Simulation summary

Calculations on Mg2ScPO2 (I4/mmm) (at 4 GPa) with r²SCAN yield a density of states within about 0.2 eV of the Fermi level of 0.013 states/eV per atom.